At the DFT-r2SCAN level, Y3RuGa3Si2 (space group P-62m) shows a reflectance trough wavelength of 540 nm and a minimum reflectance of the dip of 45 %.
At the DFT-r2SCAN level, YPd12B4 (space group Im-3) shows a reflectance trough wavelength of 440 nm and a minimum reflectance of the dip of 36 %.
According to DFT-r2SCAN, Ca2ZrRh4As3 (space group P-4m2) has a reflectance trough wavelength of 740 nm and a minimum reflectance of the dip of 42 %.
At the DFT-r2SCAN level, Ba2In7Ge (space group P-4m2) shows a reflectance trough wavelength of 540 nm and a minimum reflectance of the dip of 58 %.
According to DFT-r2SCAN, cubic SrNbO3 has a reflectance trough wavelength of 510 nm and a minimum reflectance of the dip of 0.0 %.
According to DFT-r2SCAN, Zr6SnSb2 (space group P-62m) has a reflectance trough wavelength of 470 nm and a minimum reflectance of the dip of 34 %.
According to DFT-r2SCAN, YPd2Al (space group R-3m) has a reflectance trough wavelength of 400 nm and a minimum reflectance of the dip of 36 %.
At the DFT-r2SCAN level, BaSrRh4Sn2 (space group P-6m2) shows a reflectance trough wavelength of 510 nm and a minimum reflectance of the dip of 45 %.
According to DFT-r2SCAN, Ti3Pd12Al (space group P4/mmm) has a reflectance trough wavelength of 480 nm and a minimum reflectance of the dip of 58 %.
At the DFT-r2SCAN level, La5MgZn4 (space group P4/mmm) shows a reflectance trough wavelength of 660 nm and a minimum reflectance of the dip of 59 %.
At the DFT-r2SCAN level, Sr4Au3Zn (space group Pmm2) shows a reflectance trough wavelength of 400 nm and a minimum reflectance of the dip of 33 %.
According to DFT-r2SCAN, Y5CS4 (space group I4/mmm) has a reflectance trough wavelength of 440 nm and a minimum reflectance of the dip of 17 %.
At the DFT-r2SCAN level, Y3AsSe2 (space group P-3m1) shows a reflectance trough wavelength of 590 nm and a minimum reflectance of the dip of 6 %.
At the DFT-r2SCAN level, Sr2Cu3ZnAs4 (space group P-4m2) shows a reflectance trough wavelength of 660 nm and a minimum reflectance of the dip of 33 %.
At the DFT-r2SCAN level, PbLaPaO2 (space group I4mm) shows a reflectance trough wavelength of 660 nm and a minimum reflectance of the dip of 37 %.
According to DFT-r2SCAN, NiRuSn4 (space group I4/mcm) has a reflectance trough wavelength of 660 nm and a minimum reflectance of the dip of 47 %.